Simulation summary

Crystal	System	Functional	Remark	a<sub>iso</sub> for ⁶⁹Ga [MHz]	Smallest-magnitude principal value of the ⁶⁹Ga hyperfine tensor [MHz]	Intermediate-magnitude principal value of the ⁶⁹Ga hyperfine tensor [MHz]	⁶⁹Ga hyperfine principal value (largest in magnitude) [MHz]
am-Ga<sub>2</sub>O<sub>3</sub>	Ga atom (neighbours O at 1.86, 1.88, 1.91, 2.02 and 2.06 Å; nearest metal Ga at 2.90 Å; 4.49 Å from the defect) at an O vacancy with one H 2.9 Å away (charge 0; as H on metal; the missing O was bonded to 3 Ga; the metals nearest to the vacant site are Ga at 1.4 Å, Ga at 1.8 Å, Ga at 2.6 Å, Ga at 3.4 Å and Ga at 3.5 Å)	LAK on r2SCAN geometries	not checked against measurements; a learned potential made the glass; the isotropic part lacks core polarization; this form is never the stable one in HSE06	32.2	28.4	29.2	39.1